* a 5-layer stack of BN in Ab Ca Ac Ba Ab stacking, sites lettered from the bottom, anions in capitals: optB86b-vdW (remark: not checked against measurements) mean on-site electrostatic potential of layer 2 with respect to that of layer 1 (layers labeled from the bottom) -114.6 mV, mean on-site electrostatic potential of layer 3 with respect to that of layer 2 (layers labeled from the bottom) -5.9 mV, mean on-site electrostatic potential of layer 4 with respect to that of layer 3 (layers labeled from the bottom) -141.8 mV, mean on-site electrostatic potential of layer 5 with respect to that of layer 4 (layers labeled from the bottom) -26.0 mV
* a 4-layer stack of WSe2 in AbA CaC AbA BaB stacking, sites lettered from the bottom, anions in capitals: DFT-LDA (remark: not checked against measurements) mean on-site electrostatic potential of layer 2 with respect to that of layer 1 (layers labeled from the bottom) 75.8 mV, mean on-site electrostatic potential of layer 3 with respect to that of layer 2 (layers labeled from the bottom) -62.1 mV, mean on-site electrostatic potential of layer 4 with respect to that of layer 3 (layers labeled from the bottom) -14.4 mV
* 5-layer stack of WS2 in AbA BcB CbC BcB AbA stacking, stacking written from the bottom layer up, anion sites capitalized: r2SCAN+rVV10 (remark: not checked against measurements) mean on-site electrostatic potential of layer 2 with respect to that of layer 1 (layers labeled from the bottom) -47.0 mV, transferred electron density Δn from layer 1 (lower) to layer 2 (upper) 1.66 ×10¹² cm⁻², mean on-site electrostatic potential of layer 3 with respect to that of layer 2 (layers labeled from the bottom) -0.3 mV, transferred electron density Δn from layer 2 (lower) to layer 3 (upper) -0.02 ×10¹² cm⁻², mean on-site electrostatic potential of layer 4 with respect to that of layer 3 (layers labeled from the bottom) 0.3 mV, transferred electron density Δn from layer 3 (lower) to layer 4 (upper) 0.02 ×10¹² cm⁻²